DFT results

- Ba8RhPd5 in I-4, no. 82: DFT-r2SCAN C11 50.9 GPa, C12 16.7 GPa, C13 15.7 GPa, C33 49.4 GPa, C44 8.6 GPa, C66 9.9 GPa